| compound | symmetry | case | experiment | theory | result |
|---|---|---|---|---|---|
| hexagonal Rb2Te | P63/mmc | - | Rb2Te (phase not stated): density = 3.62 g/cm³ (pycnometric) | DFT (r2SCAN) | D_calc 3.86 g cm⁻³; decomposition energy (negative if stable) 31 meV per atom; E_coh per atom 2.43 eV atom⁻¹ |
| Ag2ZnSnS4 | I-42m | - | - | hybrid DFT (HSE06) | calculated band gap 1.35 eV |
| Li3ZnAlS4 | C2221 | - | - | r²SCANh | calculated E_g^dir 4.75 eV; D_calc 2.40 g cm⁻³ |
| tetragonal LuBi2O4Br | P4/mmm | - | - | r²SCAN+rVV10 | bulk modulus B_0 82 GPa |
| monoclinic Bi2Te3 | C2/m | - | Bi2Te3 (R-3m): cohesive energy = 2.34 eV per atom (heats of formation); Bi2Te3 (rhombohedral, R-3m): density = 7.7 g/cm³ (293 K) | r²SCAN+rVV10 | D_calc 7.68 g cm⁻³; decomposition energy (negative if stable) 66 meV per atom; E_coh per atom 2.72 eV atom⁻¹ |
| Be4GaNTe4 | I-4 | - | - | DFT (r2SCAN) | total magnetic moment per atom 0.00 μB/atom |
| rhombohedral Cs3Bi2Cl9 | R-3m | gap: HSE06 | - | the Bethe-Salpeter equation (on r²SCAN's bands) | BSE-calculated electron–hole binding energy of the lowest-lying spin-singlet exciton 0.734 eV; splitting between the lowest singlet and the lowest bright exciton 0.000 meV; first bright exciton's total oscillator strength 0.96 per nm³; oscillator strength of the first bright exciton along its strongest polarization direction 2.9 per nm³; singlet–triplet exchange splitting of the lowest exciton 628.4 meV |
| monoclinic Li2CoSiO4 | Pc | - | - | r²SCAN+U | formation enthalpy -2.45 eV atom⁻¹ |